Mg2Cd2SSe3 (P3m1) | r²SCAN | volume per atom: 26.7 A^3/atom
Li4OBr2 (I4/mmm) | GGA-PBEsol | volume per atom: 14.7 A^3/atom